When trigonal NbTi2W3N6 in P3m1 (P = 2.5 GPa) is calculated with MACE-MPA-0 (machine-learned potential), the V/N is 10.0 Å³/atom.
We ran DFT-r2SCAN on HfZr2TiSi4 in Pm (-1% biaxial strain in the (001) plane) and found that its maximum distance from Zr to its first-shell neighbors is 2.945 angstrom and its perpendicular strain ε_⊥ along the (001) normal is 0.520 %.
We ran PET-OMat-S (machine-learned potential) on LiSbTe2 in R3m and found that its elastic stiffness coefficient c11 is 32.26 GPa, its elastic stiffness coefficient c12 is 35.36 GPa, its elastic stiffness coefficient c13 is 10.25 GPa, its elastic stiffness coefficient c33 is 17.08 GPa and its elastic stiffness coefficient c44 is 7.00 GPa.
We ran revPBE on tetragonal NiCuAl2 in P4/mmm and found that its DOS within ~0.2 eV of E_F is 0.235 states/eV per atom.